| Crystal | Case | Method | Remark | Result |
|---|---|---|---|---|
| H-covered Si(001)-2×1, with its top layer of Ge | reaction H* + H* → H2(g) (recombinative desorption) at neighbouring atoms of two dimers in one row (Ge-H and Ge-H), 2.36 nm² surface cell | r2SCAN+rVV10 | not checked against measurements | ΔE_rxn (separated products) 1.73 eV; ΔE(ads. products), pre-desorption reaction energy 1.67 eV; E_des of the gaseous product 0.05 eV |
| the reaction CH3N* → CH3* + N* on Si-terminated HfSi(210) (axes b < c < a) | - | RPBE//rev-vdW-DF2 | not checked against measurements | reaction energy for separately adsorbed reactants and products 0.41 eV |
| amorphous Si3N4 with 4.3 NH2 and 4.3 NH per nm² | reaction [C2H3O2]* + MoO2Br2 → Br* + [C2H3O2]MoO2Br at a full inhibitor layer of acetic acid (bound by AcOH + NH2* → C2H3O2* + NH3; 4.3 per nm²), 1.16 nm² cell | rev-vdW-DF2//r2SCAN+rVV10 | not checked against measurements; its edge-sharing tetrahedra may be unusually reactive; one patch of a glass that a learned potential made; the slab has a lower form | adsorbed-product state energy with respect to the isolated reactants 0.17 eV |
| Re(0001) with 1.0×10¹⁴ F/cm² on its terrace | etch step *ReF5 + *F → ReF6(g) (the Re is an adatom, and takes F from the terrace), 1.05 nm² surface cell | RPBE//r2SCAN+rVV10 | not checked against measurements; the open-shell product is less sure | reaction energy including product desorption 1.46 eV; desorption energy (E_des) of the gas-phase product 0.34 eV |
| Si(100)-(2×1) surface with every surface dimer terminated by one H per atom | etch step (*Si)2(*SiH)SiF + F(g) → (*Si)2SiF2 + *SiH• (F• breaking the Si-Si dimer bond), 1.18 nm² surface cell | r2SCAN+rVV10 | not checked against measurements | reaction energy ΔEr from the isolated reactants to the product -4.06 eV |
| amorphous HfO₂ with 6.7 OH/nm² | reaction OH* + FC6H4NH2 → C6H5FN* + H2O, 1.19 nm² supercell | rev-vdW-DF2//r2SCAN+rVV10 | not checked against measurements; one patch of a glass that a learned potential made | adsorbed-product state energy with respect to the isolated reactants -0.19 eV; reaction energy from the separated reactants to the separated products 0.65 eV; net reaction energy with reactants and products at infinite separation and the surface annealed 0.34 eV; product desorption energy 0.84 eV |
| bare Si(001)-(2×1) surface, biaxial strain +3.0% | reaction Sn (second layer) + Si (top layer) → Sn (top layer) + Si (second layer) (direct exchange between the top two layers; the two bonded atoms swap places directly, with no adatom or vacancy to help), 2.51 nm² surface cell | rev-vdW-DF2//r2SCAN+rVV10 | not checked against measurements | ΔE_rxn -0.50 eV; ΔEr to the product at the lowest-energy site found -0.61 eV |
| the reaction SiF2I2* → SiF2I* + I* on Si-terminated NiSi2(111) | - | optB88-vdW//rev-vdW-DF2 | not checked against measurements | reaction energy for separately adsorbed reactants and products -1.09 eV |
| the reaction ScCp2Cl* + Al(CH3)2* → ScCp2* + Al(CH3)2Cl* on Al/Sc-terminated Al3Sc(111) | - | RPBE//rev-vdW-DF2 | this method puts whole depositions too far uphill | reaction energy for separately adsorbed reactants and products 0.52 eV |
| CH₃C(C)C(CH₃)CO* dissociation to CH₂C(C)C(CH₃)CO* + H* at the (10-15) surface of ruthenium | - | rev-vdW-DF2 | not checked against measurements | reaction energy for separately adsorbed reactants and products -0.57 eV |
| hydrogen-terminated Si(001)-2×1 surface with one phosphorus atom on the nearest equivalent top-layer site that is not bonded to the reacting site | reaction H* + H* → H2(g) (recombinative desorption) at neighbouring atoms of two dimers in one row (Si-H and Si-H), P not H-terminated, 2.36 nm² slab cell | rev-vdW-DF2//r2SCAN+rVV10 | not checked against measurements | ΔE_rxn (separated products) 2.24 eV; ΔE(ads. products), pre-desorption reaction energy 2.16 eV; E_des of the gaseous product 0.08 eV |
| CH₃C(N)NC(CH₂)O* dissociation to CH₃C(N)NCCH₂* + O* at the (111) surface of copper | - | RPBE//rev-vdW-DF2 | not checked against measurements | reaction energy for separately adsorbed reactants and products 1.08 eV |
| bond scission NH₃(a) → NH₂(a) + H(a) on Mo(110) with an ethylbenzene adlayer of 1.7 molecules/nm² | 1.75 nm² cell, PhEt: ethylbenzene | RPBE//rev-vdW-DF2 | not checked against measurements; the search may have missed a lower arrangement of the layer | reaction energy for separately adsorbed reactants and products -0.73 eV |
| SiO* + * → O* + Si* on Ir(211), with * a surface site | - | r2SCAN+rVV10//rev-vdW-DF2 | not checked against measurements | reaction energy for separately adsorbed reactants and products 0.06 eV |
| splitting of chemisorbed CH₃C into adsorbed CH₂C and a hydrogen adatom on Si-terminated Mo₃Si(110) | - | rev-vdW-DF2 | not checked against measurements | reaction energy for separately adsorbed reactants and products 0.27 eV |
| reaction Ti(cyclo[CCHCHCHCHCH])* → Ti* + cyclo[CCHCHCHCHCH]* on Si-terminated C54-TiSi2(111) | - | r2SCAN+rVV10//rev-vdW-DF2 | this method puts whole depositions too far uphill | reaction energy for separately adsorbed reactants and products 0.90 eV |